- monoclinic Cu<sub>2</sub>SiS<sub>3</sub> in Cc, (13-3) surface: r2SCAN (remark: may be polar) surface energy 0.5 J/m^2
- Ta<sub>3</sub>O<sub>7</sub>F in Cmmm: r2SCAN rigidity modulus 128 GPa, modulus of elasticity 330 GPa
- Fe<sub>8</sub>Co<sub>2</sub>Cu in C2/m, (102) surface: r2SCAN surface energy 2.5 J/m^2
- SrO<sub>3</sub> in Aea2: r2SCAN total magnetic moment per atom 0.0 μ_B/atom
- CaRh4Si3 in P4/mmm: r2SCAN total magnetic moment per atom 0.0 μ_B/atom
- O'3-NaNiO<sub>2</sub>: r2SCAN formation energy from the elements -1.4 eV per atom
- TiFeGe in P-62m: r2SCAN maximum local magnetic moment 2.29 μ_B, saturation magnetisation μ_0M_s 0.00 T, magnitude of the spin polarisation P at the Fermi energy 0.00 %, energy of the lowest non-ferromagnetic order relative to the ferromagnetic state -92 meV per magnetic atom
- KAg<sub>9</sub>Zn<sub>2</sub> in I4<sub>1</sub>/amd: HSE06 calculated band-gap energy 0.0 eV
- cubic perovskite KMgF<sub>3</sub>: r2SCAN B<sub>0</sub> 78 GPa; vs experiment: bulk modulus 75.1 GPa (adiabatic)
- Ca<sub>3</sub>Pd<sub>20</sub>Ge<sub>6</sub> in Fm-3m: r2SCAN total magnetic moment per atom 0.0 μ_B/atom
- SrHg<sub>5</sub> in C2/m: r2SCAN total magnetic moment per atom 0.0 μ_B/atom
- C11H15BF2 in P-1, (012) surface: r2SCAN+rVV10 surface energy 0.1 J/m^2
- grattarolaite (Fe<sub>3</sub>O<sub>3</sub>(PO<sub>4</sub>)): r2SCAN+U total magnetic moment per atom 0.0 μ_B/atom
- CuCrRhSe4 in Imma: r2SCAN rigidity modulus 29 GPa, modulus of elasticity 80 GPa
- L10 TiAl: r2SCAN volume per atom 16 Å³ per atom
- Bi<sub>6</sub>Zn<sub>2</sub>Ru<sub>8</sub>O<sub>27</sub> in C2, (021) surface: r2SCAN surface energy 1.0 J/m^2
- MAX-phase V<sub>2</sub>GaN, ISPIN = 1: r2SCAN B<sub>0</sub> 185 GPa
- VO<sub>2</sub> in C2, transition: Curie: HSE06 fit to orders mean-field Curie temperature from HSE06 energy mapping 77 K, HSE06 Weiss constant from a fit to ordered spin states 76 K, magnon band width W<sub>mag</sub> (HSE06 fit to spin configurations) 73 meV, magnon stiffness by total-energy mapping with HSE06 34 meV Å²; vs experiment: VO2 (rutile, P42/mnm): Curie-Weiss temperature -720 K (magnetic susceptibility)
- Cu2MgO3 in Pmmn: r2SCAN+U+rVV10 formation energy from the elements -1.5 eV per atom
- AgMg<sub>2</sub>AlTe<sub>4</sub> in I-42m: r2SCAN+rVV10 calculated band-gap energy 2.3 eV
- TaNiB<sub>2</sub> in Pnma: the RPA on a reaction (on r2SCAN's orbitals) energy released by reactive uptake of N<sub>2</sub> in the random-phase approximation 4.04 eV per molecule
- LiTlHPO3 in C2: HSE06+D3 total magnetic moment per atom 0.0 μ_B/atom
- V4SiTe4Se4 in F-43m: r2SCAN total magnetic moment per atom 0.6 μ_B/atom
- KCuHfS<sub>3</sub> in Cmcm, gap: HSE06, wavelength: 589, thickness: 500: r2SCAN with independent particles and HSE06's gap, at long wavelengths independent-particle refractive index in the long-wavelength limit 2.54, long-wavelength birefringence in the independent-particle approximation 0.360